Calculated properties

Compound & Symmetry & Functional & Result \\
\hline
hexagonal LaNi$_6$Si$_4$ & P$\bar{6}$m2 & DFT-r2SCAN & real part of the dielectric function at 633 nm 0.58; ε″(633 nm) 19 \\
TlLa2IO8 & C2/m & r²SCAN shifted to the HSE06 gap & n$_∞$ 1.99; ε$_∞$ 3.96; refractive index at a wavelength of 589 nm 2.04; long-wavelength birefringence 0.204; optical birefringence at 589 nm 0.224; Abbe number V$_d$ 29 \\
tetragonal Cu$_3$PtSb$_4$Sr$_2$ & P$\bar{4}$m2 & DFT-r2SCAN & interband ε$_2$ at 0.5 eV 77; interband ε$_2$ at 0.75 eV 54; interband ε$_2$ at 1 eV 23; interband ε$_2$ at 1.25 eV 9.4; interband ε$_2$ at 1.5 eV 5.9; interband ε$_2$ at 2 eV 7.0 \\
tetragonal FeI$_4$Zn & I$\bar{4}$ & r²SCAN+U+rVV10 & average electron effective mass 24.00 m0 \\